DFT results

Compound & Space group & Case & Method & Remark & b(⁹¹Zr) (axial hf coupling, A∥ = a + 2b) [MHz] \\
\hline
monoclinic zirconia & - & titanium-nitrogen pair (Ti$_{\mathrm{Zr}}$–N$_{\mathrm{O}}$), charge +2, spin 1/2, on the O site with 3 Zr at a mean 2.09 Å, about C1 symmetry, nucleus: Zr with 7 O at 2.02 to 2.29 Å, 3.07 Å from the atom with the most spin & HSE06 & hardly checked against measurements for such a metal; the isotropic part lacks core polarization & -3.13 \\
HZO & Pc & yttrium-aluminum pair (Y$_{\mathrm{Zr}}$–Al$_{\mathrm{Hf}}$), polar orthorhombic phase, Hf and Zr in alternate (001) planes, charge -1, spin 1/2, about C1 symmetry, nucleus: Zr with 7 O at 2.00 to 2.31 Å, 3.2 Å from the atom with the most spin & DD-PBE0 on HSE06 geometries & this charge is never the stable one; the isotropic part lacks core polarization & -0.09 \\
wurtzite aluminum nitride & - & vacancy-zirconium pair (V$_{\mathrm{Al}}$–Zr$_{\mathrm{Al}}$), charge 0, spin 1, about Cs symmetry, nucleus: Zr with 5 N at 1.95 to 2.57 Å, part of the defect, 4.27 Å from the atom with the most spin & DD-PBE0 on HSE06 geometries & the isotropic part lacks core polarization & -0.25 \\
zircon-type ZrSiO$_4$ & - & vacancy-aluminum pair (V$_{\mathrm{O}}$–Al$_{\mathrm{Si}}$), charge +2, spin 1/2, about C1 symmetry, nucleus: Zr with 8 O at 2.10 to 2.28 Å, 2.24 Å from the atom with the most spin & DD-PBE0 on HSE06 geometries & the isotropic part lacks core polarization & 0.26 \\